DFT results

Calculations on a free-standing ZrO2 slab (parent phase: tetragonal P42/nmc, orientation: (101), cation layers: 6) (indexed on a 3.6 × 3.6 × 5.2 Å cell, with 2 H2O taken up on each face, doped with 1 Ti for Zr per 45 Å² cell, dopants in the second cation layer) with PBEsol on r²SCAN+rVV10 geometries (remark: not checked against measurements) yield a solution energy relative to rutile TiO2 and monoclinic ZrO2 of -0.073 eV per Ti.